{"formula": "FePtNi2", "sg": "Pmma", "xc": "EAM (force field)", "G_Hill [GPa]": 53.76, "Hill Young's modulus EH [GPa]": 146.8, "Poisson's ratio νH in the Hill approximation": 0.366, "polycrystalline P-wave velocity [km s⁻¹]": 4.400, "aggregate shear-wave velocity VS [km s⁻¹]": 2.024, "θD from elastic constants [K]": 299.5}
{"formula": "Ga₂AlN₂As", "sg": "No. 119", "xc": "MACE-MPA-0 (machine-learned potential)", "remark": "doubtful: it relaxed to a cell whose proportions differ from the given one's by over 8%", "G_Hill [GPa]": 35.58, "Hill Young's modulus EH [GPa]": 92.35, "elastic stiffness constant C11 [GPa]": 131.2, "elastic stiffness constant C12 [GPa]": 34.73, "elastic stiffness constant C13 [GPa]": 59.80, "elastic stiffness constant C33 [GPa]": 113.8}
{"formula": "Nb3V2N5", "sg": "I4/mmm", "xc": "PET-OMat-S (machine-learned potential)", "G_Hill [GPa]": 126.8, "Hill Young's modulus EH [GPa]": 330.5, "elastic stiffness constant C11 [GPa]": 440.6, "elastic stiffness constant C12 [GPa]": 271.9, "elastic stiffness constant C13 [GPa]": 144.5, "elastic stiffness constant C33 [GPa]": 517.6}
{"formula": "antiperovskite PdFe₃N", "xc": "MACE-MPA-0 (machine-learned potential)", "G_Hill [GPa]": 70.67, "Hill Young's modulus EH [GPa]": 182.1, "elastic stiffness constant C11 [GPa]": 232.0, "elastic stiffness constant C12 [GPa]": 99.02, "elastic stiffness constant C44 [GPa]": 73.60, "Poisson's ratio νH in the Hill approximation": 0.288}
{"formula": "Rb2HfCl6", "sg": "Fm-3m", "case": "on the lattice of Cs2HfCl6", "xc": "PET-OMat-S+D3(BJ) (machine-learned potential)", "G_Hill [GPa]": 4.50, "Hill Young's modulus EH [GPa]": 11.81, "elastic stiffness constant C11 [GPa]": 15.13, "elastic stiffness constant C12 [GPa]": 8.27, "elastic stiffness constant C44 [GPa]": 5.39, "Poisson's ratio νH in the Hill approximation": 0.314}
{"formula": "Ni₂Nb₈SiSb", "sg": "No. 89", "xc": "PET-OMat-S (machine-learned potential)", "G_Hill [GPa]": 71.58, "Hill Young's modulus EH [GPa]": 188.6, "elastic stiffness constant C11 [GPa]": 253.2, "elastic stiffness constant C12 [GPa]": 135.8, "elastic stiffness constant C13 [GPa]": 130.7, "elastic stiffness constant C33 [GPa]": 248.4}
{"formula": "W2MoO9", "sg": "P-3m1", "xc": "CHGNet 0.3.0 (machine-learned potential)", "G_Hill [GPa]": 88.53, "Hill Young's modulus EH [GPa]": 229.9, "elastic stiffness constant C11 [GPa]": 302.0, "elastic stiffness constant C12 [GPa]": 108.0, "elastic stiffness constant C13 [GPa]": 159.1, "elastic stiffness constant C33 [GPa]": 254.9}
{"formula": "Cd₂BaP₂", "sg": "No. 164", "xc": "DFT-PBEsol", "G_Hill [GPa]": 36.08, "Hill Young's modulus EH [GPa]": 89.95, "elastic stiffness constant C11 [GPa]": 113.8, "elastic stiffness constant C12 [GPa]": 33.96, "elastic stiffness constant C13 [GPa]": 34.03}